DFT results

Formula & Symmetry & Functional & Magnitude of the largest Co magnetic moment within atomic spheres [μ_B] \\
\hline
La4CoO8 & C2/c, No. 15 & hybrid DFT (HSE06) & 0.94 \\